Within MS-PBEl, a Ti dopant on a Ge site (TiGe) in A15 niobium-germanium (1 in every 8 substituted) (remark: doubtful: it includes the strain energy of another functional's geometry) is found to have a substitution energy of 0.81 eV.